{"compound": "Li5Mo7Si4N18", "space_group": "P3m1, No. 156", "method": "r²SCAN", "crystallographic density Dx [g cm⁻³]": 5.27, "E_coh per atom [eV atom⁻¹]": 5.32, "total DOS at the Fermi energy [per eV per atom]": 0.32}
{"compound": "NdHoSiO4Te", "space_group": "Pbcm", "method": "r²SCAN", "ΔEf [eV atom⁻¹]": -3.17}
{"compound": "Ta3Au2N2", "space_group": "P6_3/mmc, No. 194", "method": "r²SCAN", "crystallographic density Dx [g cm⁻³]": 16.72, "E_coh per atom [eV atom⁻¹]": 6.39, "total DOS at the Fermi energy [per eV per atom]": 0.639}
{"compound": "Li6Zn3Ga2WS12(013) slab", "space_group": "P222, No. 16", "method": "r²SCAN", "remark": "perhaps lowered by a distortion", "surface energy [J/m²]": 0.46}
{"compound": "CsAgTe", "space_group": "Cmcm", "method": "HSEsol", "calculated electronic band gap [eV]": 2.41}
{"compound": "Sr3PoO6", "space_group": "P2_1/c, No. 14", "method": "r²SCAN", "total magnetic moment per atom [μ_B/atom]": 0.00}
{"compound": "CsRbCa2HfNb2O10", "space_group": "P2_1, No. 4", "method": "r²SCAN", "V/N [Å³ per atom]": 14.7}
{"compound": "Sr4Th3Sn2As8", "space_group": "R-3m, No. 166", "method": "r2SCAN+rVV10", "average surface energy γ_avg of the Wulff particle [J/m²]": 0.57, "surface area fraction of the dominant form on the equilibrium crystal shape [%]": 59, "flatness of the Wulff construction": 2.13, "elongation of the equilibrium crystal shape": 1, "sphericity of the equilibrium crystal shape": 0.77, "E_f of a 5 nm nanoparticle [eV atom⁻¹]": -1.170}
{"compound": "SrTi2N3(010) slab", "space_group": "Immm, No. 71", "method": "r²SCAN", "remark": "on (010), N next to Sr, H to N and Sr", "r²SCAN barrier height ΔE‡ for dissociating adsorbed NH3 [eV]": 0.51, "NH3 dissociation TS energy (r2SCAN) [eV]": -0.16}
{"compound": "Pd5Tl3(10-12) slab", "space_group": "P-3m1, No. 164", "method": "r²SCAN", "work function φ [eV]": 4.24}
{"compound": "K3WO5", "space_group": "Pnma", "method": "r2SCAN+U", "G [GPa]": 13, "Young's modulus [GPa]": 34}
{"compound": "LiMgInTeO6", "space_group": "R3, No. 146", "method": "r²SCAN", "G [GPa]": 82, "Young's modulus [GPa]": 207}
{"compound": "Pt4Ag4Ga", "space_group": "P-3m1, No. 164", "method": "r²SCAN", "total magnetic moment per atom [μ_B/atom]": 0.00}
{"compound": "V7Te10", "space_group": "C2/m, No. 12", "method": "r2SCAN+rVV10 (on a learned potential's structures, which DFT didn't relax again where its forces were small, with any size correction from that potential's own relaxations)", "lowest energy barrier for long-range migration of interstitial H [eV]": 0.46}
{"compound": "2H-LaBr2(0001) slab", "space_group": "P6_3/mmc, No. 194", "method": "r2SCAN+D4", "E_vac − E_VBM [eV]": 4.43}
{"compound": "KBaNb5O9", "space_group": "P4mm, No. 99", "method": "r²SCAN", "incompressibility [GPa]": 190}
{"compound": "CrSb2O6", "space_group": "C2/c", "method": "r2SCAN+U", "crystallographic density Dx [g cm⁻³]": 6.30, "ΔE vs. competing phases [meV atom⁻¹]": 8}
{"compound": "CoPt", "space_group": "Pmma, No. 51", "method": "r²SCAN", "ΔEf [eV atom⁻¹]": -0.13, "lab value": "CoPt (P4/mmm): formation enthalpy = -26.8 kJ/mol (ordered)"}
{"compound": "CsZr2Nb14V9Cr12Si6Te2", "space_group": "P-6m2, No. 187", "method": "r²SCAN", "ΔEf [eV atom⁻¹]": -0.24}
{"compound": "DyGaO3(121) slab", "space_group": "Pnma, No. 62", "method": "r²SCAN", "surface energy [J/m²]": 1.46}
{"compound": "K5SbH3I", "space_group": "P4mm, No. 99", "method": "r2SCAN+rVV10", "ΔEf [eV atom⁻¹]": -0.62}
{"compound": "CuMn14Se14At", "space_group": "I-4, No. 82", "method": "r²SCAN", "ΔEf [eV atom⁻¹]": -0.85}
{"compound": "Ti4Nb2V2Re4Hg3(010) slab", "space_group": "Cmmm, No. 65", "system": "slab: large", "method": "r²SCAN", "hydrogen adsorption energy calculated with the r²SCAN functional [eV]": 0.65}
{"compound": "Ca3Al2Si3O12", "space_group": "Ia-3d, No. 230", "method": "r²SCAN", "ΔEf [eV atom⁻¹]": -3.32, "lab value": "formation enthalpy = -6646 kJ/mol (grossularite, 298 K)"}
{"compound": "AgW19Te6Se32", "space_group": "R3, No. 146", "method": "r2SCAN+rVV10", "remark": "the magnetic order is undecided", "total magnetic moment per atom [μ_B/atom]": 0.01}
{"compound": "Ba2Ca(BO3)2", "space_group": "C2/m, No. 12", "method": "r²SCAN", "ΔEf [eV atom⁻¹]": -3.10}
{"compound": "ordered WSe0.5S1.5", "space_group": "P6_3/mmc, No. 194", "method": "HSE06", "calculated electronic band gap [eV]": 1.69}
{"compound": "KBa4C12H8", "space_group": "P3m1", "method": "r2SCAN+rVV10", "ΔEf [eV atom⁻¹]": -0.31}
{"compound": "Hf6Ge4Si4SbTe", "space_group": "Pmm2, No. 25", "method": "r²SCAN", "average surface energy γ_avg of the Wulff particle [J/m²]": 0.69, "surface area fraction of the dominant form on the equilibrium crystal shape [%]": 64, "flatness of the Wulff construction": 3.59, "elongation of the equilibrium crystal shape": 1.17, "sphericity of the equilibrium crystal shape": 0.69, "E_f of a 5 nm nanoparticle [eV atom⁻¹]": -0.492}
{"compound": "Cs2AuH2(301) slab", "space_group": "I4/mmm, No. 139", "method": "r2SCAN+rVV10", "surface energy [J/m²]": 0.20}
{"compound": "Cu2ZnSiSe4", "space_group": "Pna2_1, No. 33", "method": "HSE06", "V/N [Å³ per atom]": 21.6}
{"compound": "Zr3Al", "space_group": "Pm-3m, No. 221", "method": "derived from r2SCAN, and from the RPA on the lowest face (on RPBE's orbitals, with r2SCAN's relaxation)", "Rice–Thomson ratio μb/γ (b = atomic spacing, γ = RPA surface energy)": 8.4}